Compound; Case; Functional; Change in defect formation energy at -1.5% volumetric strain under hydrostatic deformation, charge state 0 [meV]; Change in defect formation energy at +1.5% volumetric strain under hydrostatic deformation, charge state 0 [meV]; Strain-induced change in formation energy of the defect in charge state 0, most favourable orientation, (001) biaxial strain of -2% [meV]; Strain-induced change in formation energy of the defect in charge state 0, most favourable orientation, (001) biaxial strain of +2% [meV]; Change in defect formation energy at -1% strain under uniaxial stress along [110] for charge state 0, most favorable orientation [meV]; Change in defect formation energy at +1% strain under uniaxial stress along [110] for charge state 0, most favorable orientation [meV]
cubic diamond (carbon); N_C, in its lowest form at each charge; HSE; 66; -66; 137; -174; -42; -123